hexagonal ordered InSe₀.₅S₀.₅ (space group P6̄m2), -0.75% (0001) biaxial strain
functional: PBE+D3(BJ)
E_strained − E_unstrained: 0.871 meV atom⁻¹
mean in-plane stress (negative in compression): -0.634 GPa

NiAuAg6In4 (space group Cm), +1% biaxial strain in the (010) plane
functional: PET-OMAD-S (machine-learned potential)
E_strained − E_unstrained: 1.296 meV atom⁻¹
mean in-plane stress (negative in compression): 1.151 GPa

cubic MgEu (space group Pm3̄m), uniaxial strain ∥ [001]: -3%, transverse dimensions constant
functional: PET-OMat-S (machine-learned potential)
E_strained − E_unstrained: 2.750 meV atom⁻¹
tension-positive uniaxial stress: -0.943 GPa

ZrSiTe (space group P4/nmm), -1% uniaxial strain along [110]
functional: PET-OMAD-S+D3(BJ) (machine-learned potential)
E_strained − E_unstrained: 1.162 meV atom⁻¹
tension-positive uniaxial stress: -1.793 GPa

TaWN2 (space group Pmm2), +2% biaxial strain in the (010) plane
functional: PET-OMat-S (machine-learned potential)
E_strained − E_unstrained: 17.82 meV atom⁻¹
mean in-plane stress (negative in compression): 12.76 GPa

rhombohedral Pb₄SnS₄Te (space group R3m), +4.5% [010] uniaxial strain
functional: DFT (LDA)
E_strained − E_unstrained: 10.15 meV atom⁻¹
tension-positive uniaxial stress: 2.810 GPa

orthorhombic AuCuSn₈ (space group C222), -1% [010] uniaxial strain
functional: DFT-PBE
remark: doubtful: the k-mesh, or the interpolation on it, may be too coarse
E_strained − E_unstrained: 0.581 meV atom⁻¹
tension-positive uniaxial stress: -0.652 GPa

alpha-SnO, +1.2% (001) biaxial strain
functional: r2SCAN+D3(BJ)
E_strained − E_unstrained: 2.556 meV atom⁻¹
mean in-plane stress (negative in compression): 2.214 GPa

C (space group R-3m), +1.6% biaxial strain in the (0001) plane
functional: GFN1-xTB (tight binding)
E_strained − E_unstrained: 19.55 meV atom⁻¹
mean in-plane stress (negative in compression): 21.66 GPa

MgZnO2 (space group Pm), +2% biaxial strain in the (010) plane
functional: PET-OMAD-S (machine-learned potential)
E_strained − E_unstrained: 5.346 meV atom⁻¹
mean in-plane stress (negative in compression): 3.704 GPa

hexagonal Fe₂CoNi (space group P6̄m2), +2% (112̄0) biaxial strain
functional: PET-OMat-S (machine-learned potential)
remark: doubtful
E_strained − E_unstrained: 6.814 meV atom⁻¹
mean in-plane stress (negative in compression): 3.172 GPa

K4PtNiH4 (space group P4/mmm), -3% uniaxial strain along [110], other dimensions held
functional: DFT-PBEsol
E_strained − E_unstrained: 2.856 meV atom⁻¹
tension-positive uniaxial stress: -1.509 GPa

CuAu-ordered AlGaAs2 (space group P-4m2), +3% biaxial strain in the (110) plane
functional: DFT (r2SCAN)
E_strained − E_unstrained: 14.66 meV atom⁻¹
mean in-plane stress (negative in compression): 3.308 GPa

Fe3Co4PtPd4 (space group Pmm2), -0.75% biaxial strain in the (010) plane
functional: EAM (force field)
E_strained − E_unstrained: 0.784 meV atom⁻¹
mean in-plane stress (negative in compression): -1.322 GPa

trigonal NbWAl₁₀ (space group P312), +2% (0001) biaxial strain
functional: DFT-PBE
E_strained − E_unstrained: 8.959 meV atom⁻¹
mean in-plane stress (negative in compression): 4.323 GPa

Sn4S3Se (space group Imm2), -3% uniaxial strain along [100]
functional: DFT (LDA)
E_strained − E_unstrained: 5.022 meV atom⁻¹
tension-positive uniaxial stress: -2.243 GPa

monoclinic ordered HfS₀.₂₅Se₁.₅Te₀.₂₅ (space group Pm), (001) plane strained biaxially by +2.4%, remaining dimensions unchanged
functional: PBE+D3(BJ)
E_strained − E_unstrained: 10.55 meV atom⁻¹
mean in-plane stress (negative in compression): 2.747 GPa

cubic Mg₄Ag₃Au (space group Im3̄m), (001) plane strained biaxially by -2.25%, remaining dimensions unchanged
functional: EAM (force field)
E_strained − E_unstrained: 10.40 meV atom⁻¹
mean in-plane stress (negative in compression): -4.001 GPa

Ti2Pt2GeSi (space group Pmn21), +1% uniaxial strain along [010], other dimensions held
functional: MACE-MPA-0 (machine-learned potential)
E_strained − E_unstrained: 1.159 meV atom⁻¹
tension-positive uniaxial stress: 2.354 GPa

Mn6AgZnN2 (space group P4/mmm), +3% uniaxial strain along [110], other dimensions held
functional: SevenNet-0 (machine-learned potential)
E_strained − E_unstrained: 3.811 meV atom⁻¹
tension-positive uniaxial stress: 3.462 GPa

orthorhombic Mg₂CuO₃ (space group Immm), +1.6% [010] uniaxial strain
functional: MACE-MPA-0 (machine-learned potential)
E_strained − E_unstrained: 1.104 meV atom⁻¹
tension-positive uniaxial stress: 2.228 GPa

monoclinic Pt₂PdNiSi₄ (space group Pm), (001) plane strained biaxially by +1.5%, remaining dimensions unchanged
functional: MACE-MPA-0 (machine-learned potential)
E_strained − E_unstrained: 6.921 meV atom⁻¹
mean in-plane stress (negative in compression): 4.922 GPa

CsKCl2 (space group R-3m), +0.5% biaxial strain in the (0001) plane
functional: DFT-PBEsol
E_strained − E_unstrained: 0.059 meV atom⁻¹
mean in-plane stress (negative in compression): 0.101 GPa

cubic MnZn₄ (space group Im3̄m), +1% [001] uniaxial strain
functional: PET-OMat-S (machine-learned potential)
remark: not the ground state
E_strained − E_unstrained: 0.160 meV atom⁻¹
tension-positive uniaxial stress: 0.259 GPa